Calculated properties

* NaCdAs (P63mc): the RPA on a second structure type (on r2SCAN's orbitals) relative energy ΔE of the half-Heusler structure (RPA) 13 meV/atom
* NaCaSb (P-62m): the RPA on a second structure type (on r2SCAN's orbitals) relative energy ΔE of the half-Heusler structure (RPA) 1 meV/atom, abs(ΔE_RPA) relative to the half-Heusler phase 1 meV/atom
* AcPtBi (P63/mmc), type: half-Heusler: the RPA on a second structure type (on r2SCAN's orbitals) relative energy ΔE of the half-Heusler structure (RPA) 3 meV/atom, abs(ΔE_RPA) relative to the half-Heusler phase 3 meV/atom
* NaCaAs (P4/nmm), type: half-Heusler: the RPA on a second structure type (on r2SCAN's orbitals) relative energy ΔE of the half-Heusler structure (RPA) -21 meV/atom, abs(ΔE_RPA) relative to the half-Heusler phase 21 meV/atom